amorphous Al2O3, one H2 molecule, at one cell's bottleneck, in a ring of 5 Al and 5 O atoms, centred 1.83 Å from the nearest atom of the undisturbed glass, closest contact H to O 1.95 Å; transition-state theory on r2SCAN+rVV10 (remark: not checked against measurements; a learned potential made the glass; uncertain by an order of magnitude or more; a real film may be far more permeable); log10 of the permeability in mol/(m s Pa) (that cell's, dilute gas, 25 °C) -48.6; log10 of the permeability in mol/(m s Pa) (that cell's, dilute gas, 200 °C) -35.6; log10 of the permeability in mol/(m s Pa) (that cell's, dilute gas, 400 °C) -29.1
antiparallel bilayer of WSi2N4 on MoSi2N4 with its upper layer shifted 5/6 of the cell's long diagonal from AbBcBbA AcCbCcA stacking, sites lettered from the bottom, anions in capitals, strained to a common lattice, AbBcBbA BaAcAaB is at 1/3; r2SCAN+rVV10 (remark: not checked against measurements); energy relative to AbBcBbA BaAcAaB stacking 60.34 meV per unit cell; interlayer spacing between the facing atomic planes 3.274 Å; electrostatic potential step (vacuum above minus below) 1.2 mV
reaction Al(EtCp)I2* → Al(EtCp)I* + I* on Al/Co-terminated CoAl(110); r2SCAN+rVV10//rev-vdW-DF2 (remark: the same calculation in rev-vdW-DF2 missed its lab check; the barrier may be far too high, as the path may not begin at the reactant's lowest pose; the slab's lower magnetic state isn't used); energy of the transition state relative to the gas-phase reactant -3.88 eV
amorphous mixed oxide of indium, gallium and zinc in the atomic proportions 5:1:6, O atom (bonded to 1 In and 3 Zn; 3.43 Å from the defect) at an O vacancy (charge 0; the missing O was bonded to 1 In, 1 Ga and 2 Zn; nearest metals Ga at 1.7 Å, In at 1.8 Å, Zn at 1.9 Å, Zn at 2.8 Å and Zn at 2.9 Å); HSE06 on r2SCAN geometries (remark: such values missed their lab check; a learned potential made the glass; the sign means little, as η is near 1); quadrupole coupling C_Q of ¹⁷O 3.58 MHz
Mo in place of one Ir atom 2.3 Å below the Al/Ir-terminated IrAl(110) surface; rev-vdW-DF2 (remark: this method missed its lab check on pure metals); substitution energy (Mo taken from solid Mo, Ir returned to solid Ir) 2.36 eV; segregation energy (from the like site 4.4 Å deep, negative if this site is favored) 0.20 eV
AlH2(EtCp) adsorbed on Al/Ni-terminated NiAl(110); detailed balance with unit sticking on r2SCAN+rVV10//rev-vdW-DF2 (remark: the same calculation in rev-vdW-DF2 missed its lab check on binding energies; some starts fell apart, so it may be short-lived); log10 of the desorption rate constant in s⁻¹ (200 °C) -11.0; log10 of the desorption rate constant in s⁻¹ (300 °C) -6.0; log10 of the desorption rate constant in s⁻¹ (400 °C) -2.6
the product complex of the gas-phase reaction Hf(N(CH3)2)3Cp + Si(OH)(NH2)3 → Hf(OSi(NH2)3)(N(CH3)2)2Cp + HN(CH3)2, singlet; second reactant: a molecular model of a silanol on nitride; surface modeled: silicon nitride; ωB97M-V//ωB97X-D3(BJ) (remark: not checked against measurements); enthalpy at 298 K relative to the separated reactants -150.8 kJ/mol
monoclinic Hf$_{0.5}$Zr$_{0.5}$O$_{2}$, space group P21/c, doped with gadolinium (6.25% of cation sites) and containing 1.56% compensating oxygen vacancies, film constrained in plane to the (001) net of the polar phase, biaxially strained by -1%, own lowest-energy orientation, alloy modeled by one Hf$_{15}$Zr$_{15}$Gd$_{2}$O$_{63}$ SQS; DFT (r2SCAN) (remark: not checked against measurements); energy relative to the polar Pca21 film -27.9 meV per formula unit
Si(100)-(2×1), with one Cl on each dimer atom, etch step (*Si)2(*SiCl)SiCl + H2O(g) → (*Si)2SiCl(OH) + *SiHCl (H2O breaking the Si-Si dimer bond), 1.18 nm² cell; RPBE//r2SCAN+rVV10 (remark: not checked against measurements); adsorption energy before reaction (negative if bound) 0.46 eV; reaction energy (from the separated reactants to the product) 0.63 eV
short-circuited Pt(001)/BaTiO$_{3}$(001)/Pt(001) capacitor with a tetragonal P4mm film, 17 cation planes thick, ending in BaO, at -2% biaxial strain, fcc Pt strained to fit the film, abrupt single-domain model, planes counted from the interface that the polarization points away from; r2SCAN+rVV10 (remark: not checked against measurements); mean cation Bader charge in cation plane 13 1.56 e; mean cation Bader charge in cation plane 14 2.27 e; mean cation Bader charge in cation plane 15 1.56 e; mean cation Bader charge in cation plane 16 2.26 e; mean cation Bader charge in cation plane 17 1.54 e
the reaction Cu(dmap)2* → Cu(dmap)* + dmap* on Al-terminated θ-CuAl2(001) precovered with 3.8 CH3 per nm², 1.83 nm² cell, dmap: 1-dimethylamino-2-propoxide; rev-vdW-DF2 (remark: this method missed its lab check on clean surfaces' barriers; the saddle has no imaginary mode on a rigid slab; the surface itself rearranges; the layer rearranges into a higher form than its reference, and a lower one may exist; the search may have missed a lower arrangement of the layer; it binds differently on the clean surface); energy of the transition state less that on the clean surface, both relative to the gas -0.01 eV
amorphous InGaZnO4, H atom (neighbours Ga at 1.63 Å (which has 3 O), Zn at 1.77 Å (3 O); nearest O at 2.70 and 2.71 Å) at an O vacancy holding one H (charge 0; as H on metal; the missing O was bonded to 2 Ga and 1 Zn; nearest metals Zn at 1.8 Å, Ga at 1.9 Å, Ga at 1.9 Å, Zn at 3.2 Å and In at 3.3 Å); DFT (r2SCAN) (remark: a learned potential made the glass; it may ionize in a larger cell; this form is never the stable one in HSE06); net s spin on the atom (in its PAW sphere) 0.025 electrons
non-crystalline SiO$_{2}$ with 4.1 surface OH groups per square nanometer, reaction MoF6 → MoF5* + F* at a full inhibitor layer of butylphosphonic acid (bound by BuPO3H2 + OH* → PC4H10O3* + H2O; 3.4 per nm²), less one molecule per cell,, 1.45 nm² supercell; optB88-vdW//r2SCAN+rVV10 (remark: not checked against measurements; one patch of a glass that a learned potential made; the slab has a lower form); reaction energy (from the separated reactants to the adsorbed products) -0.27 eV
gas-phase dissociative ionization e⁻ + GaMe2(OMe) → GaMe(OMe)⁺ + CH3 + 2 e⁻; CCSD(T)//ωB97X-D3(BJ) (remark: not checked against measurements); thermochemical threshold energy at 0 K 9.81 eV
monoclinic HfO2 (P21/c), As on O's site, on the 4e site with 3 Hf + 1 O neighbours at a mean 2.19 Å, with the pure elements as reservoirs; hybrid DFT (HSE06) (remark: an unsure finite-size correction; not checked against measurements); formation energy with Fermi level at valence band top (charge +5) -3.62 eV
gaseous CoCl2(AsH3), name: (arsine)dichlorocobalt; binary-encounter-Bethe (BEB) theory on Hartree-Fock orbitals with an ωB97M-V threshold (remark: not checked against measurements; Hartree-Fock's electronic state may differ from DFT's); total electron-impact ionization cross section at 70 eV 13.8 Å²; total electron-impact ionization cross section at 100 eV 13.3 Å²; total electron-impact ionization cross section at 200 eV 10.5 Å²; total electron-impact ionization cross section at 500 eV 6.25 Å²; total electron-impact ionization cross section at 1000 eV 3.83 Å²
clean Ru(0001), reaction C6H13S* → C6H12 + SH* at a full inhibitor layer of hexanethiol (bound by HexSH → C6H13S* + ½ H2; 5.7 per nm²), 1.57 nm² supercell; r2SCAN+rVV10 (remark: this method missed its lab check on layers' densities and losses); reaction energy (to the adsorbed products) 1.37 eV
O in place of C in a stack of (001) monoclinic HfO$_{2}$ between (001) TaC electrodes, 1.1 Å from the outermost atomic plane of the electrode at interface 1, coordinated by 1 Hf and 5 Ta, 7.5×10¹³ cm⁻²; DFT (r2SCAN) (remark: one site in one model; the defect moves or rebonds away from this site; includes another atom's leaving its site); length of the O atom's shortest bond, to Hf 1.96 Å; Bader charge of the O atom -1.34 e
Rh (Fm$\bar{3}$m), dissolved Ni; PBEsol on r2SCAN geometries (remark: the same calculation in r2SCAN missed its lab check on differences between solutes); equilibrium activation energy of diffusion by vacancies, from its most stable site 3.92 eV
2H-MoS$_{2}$ (P6$_{3}$/mmc), pair made of S-site N and Mo-site Ta, 2H structure with measured lattice constants, Cs-symmetric defect in charge state 0; DFT (r2SCAN); mean distance from N to 2 Mo neighbours (for the defect's N) 1.995 Å; net spin moment 0 μB
gas-phase dissociation Ir(Me-amd)(CO)2⁺ → Ir(CO)2⁺ + Me-amd, Me-amd: N,N'-dimethylacetamidinato; ωB97M-V//ωB97X-D3(BJ) (remark: not checked against measurements; a ground state's spin is unsure); dissociation energy at 0 K 5.40 eV
reaction of the H$_{2}$PO$_{4}$⁻ anion with Si(OH)$_{2}$F–OSiH$_{3}$ (model compound for SiO$_{2}$) that cleaves the Si–O linkage in water, plus 3 explicit H2O, etchant conc. 1 M, proceeding associatively; PBE0-D3(BJ)/SMD//B3LYP-D4 (remark: this method missed its lab check; the change with temperature is unreliable); log10 of the Eyring rate per bond in s⁻¹ (80 °C, 1 mol/L of etchant) 4.5; log10 of the Eyring rate per bond in s⁻¹ (160 °C, 1 mol/L of etchant) 4.2
Si$_{2}$N$_{2}$O (Cmc2$_{1}$), N vacancy, charge 0, spin 1/2, about C1 symmetry, nucleus: Si with 1 O at 1.62 Å and 3 N at 1.72 to 1.73 Å, 3.04 Å from the atom with the most spin; hybrid DFT (HSE06) (remark: a lower, rearranged state exists; the state is in doubt); net spin on the atom (in its Voronoi cell) 0.009 electrons; net s spin on the atom (in its PAW sphere) 0.003 electrons; net p spin on the atom (in its PAW sphere) 0.004 electrons; net d spin on the atom (in its PAW sphere) 0.001 electrons
a free-standing (111) film of 5 cation layers cut from non-polar orthorhombic (Pbcn) ZrO2, indexed on a 5.0 × 5.6 × 5.2 Å cell, bare; r2SCAN+rVV10 (remark: not checked against measurements; the Pbcn crystal isn't quite a minimum; it may have no barrier to the lower form; only metastable); effective coordination number in cation layer 1 (counted from the surface, mean of both faces) 4.9; effective coordination number in cation layer 2 (counted from the surface, mean of both faces) 5.8; effective coordination number in cation layer 3 (counted from the surface, mean of both faces) 5.8
Cu (Fm$\bar{3}$m), solute Ru on the (111) surface, stepped (557) surface, no reconstruction, close-packed A steps, one topmost-layer Cu in the middle of the 12.4 Å wide terrace replaced by Ru every 7.6 Å along the step direction; r2SCAN+rVV10 on rescaled PBEsol geometries; magnetic moment of Ru 0.0 μB
CF$_{3}$(ads) → CF$_{2}$(ads) + F(ads) on the W(110) surface; RPBE//rev-vdW-DF2 (remark: further bonds break past the saddle; the top lies below the separated reactants or products); activation barrier from the adsorbed reactant -0.02 eV
surface step NH$_{3}$* + Br* ⟶ NH$_{2}$* + HBr* on C54-type TiSi$_{2}$(111) terminated by Si; r2SCAN+rVV10//rev-vdW-DF2 (remark: not checked against measurements); reaction energy (each species adsorbed separately) 0.89 eV
Σ5 (001) twist grain boundary in rock-salt MgO; hybrid DFT (HSE06) (remark: not checked against measurements; the cut leaves faces that lie above the crystal's plain ones); work of separation 0.96 J/m²
HfIr$_{3}$B$_{4}$ (P6$_{3}$/m), crystal structure from r2SCAN; DFT (PBEsol); product ρλ of resistivity and mean free path (constant mean free path, along a) 30.4 ×10⁻¹⁶ Ω m²; product ρλ of resistivity and mean free path (constant mean free path, along c) 11.6 ×10⁻¹⁶ Ω m²; product ρλ of resistivity and mean free path (constant mean free path, from the conductivity's mean over directions) 19.8 ×10⁻¹⁶ Ω m²
zinc-blende GeSi (F-43m), interstitial Ag; hybrid DFT (HSE06) (remark: a lower state may be missing; this method missed its lab check); highest stable charge 1 e; lowest stable charge 0.00 e
Ga$_{2}$O$_{3}$ (C2/m), β-Ga2O3 structure, b < c < a, β = 104°, uniaxial strain perpendicular to (001), in-plane lattice parameters fixed; DFT (r2SCAN) (remark: not checked against measurements; approximate; only a few wavevectors were tested); true stress at the first instability (an elastic one) 26.8 GPa; engineering tensile strain at the first instability 9.2 %
Mg:ZrO$_{2}$ in the antipolar Pbca phase, 3.12 cation% Mg, with compensating V_O on 1.56% of O sites, film constrained in plane to the (001) net of the polar phase, biaxially strained by -2%, own lowest-energy orientation, alloy modeled by one Zr$_{31}$MgO$_{63}$ SQS; DFT (r2SCAN) (remark: not checked against measurements); shortest edge of the pseudocubic cell 4.969 Å; middle edge of the pseudocubic cell 5.171 Å; longest edge of the pseudocubic cell 5.272 Å